Calculated properties

transition-state theory on r2SCAN+rVV10 (no better than guessing on published processes) gives the initial uptake of (benzene)(1,3-cyclohexadiene)ruthenium after the inhibitor aniline (100 Pa; a full layer wherever it stays) on bare Ru(0001) versus methylated amorphous SiO2 (a model of SiOCH), with 2.8 Si-CH3 and 1.4 OH per nm² (precursor at 10 Pa) (remark: this method missed its lab check on sticking probabilities; first steps on ideal surfaces, not a film's selectivity; one patch of a glass that a learned potential made; the limits are for a further step that takes 1 s or no time; the slab may have a lower form; this approach missed its lab check on selectivity; uptake on Ru(0001) is rough; uptake on SiOCH is rough) a lower limit of log10 of the uptake rate on Ru(0001) over that on SiOCH (150 °C) of 6.0, a lower limit of log10 of the uptake rate on Ru(0001) over that on SiOCH (250 °C) of 5.1, a lower limit of log10 of the uptake rate on Ru(0001) over that on SiOCH (350 °C) of 4.5, a upper limit of log10 of the uptake rate on Ru(0001) over that on SiOCH (150 °C) of 8.5, a upper limit of log10 of the uptake rate on Ru(0001) over that on SiOCH (250 °C) of 9.6 and a upper limit of log10 of the uptake rate on Ru(0001) over that on SiOCH (350 °C) of 10.4.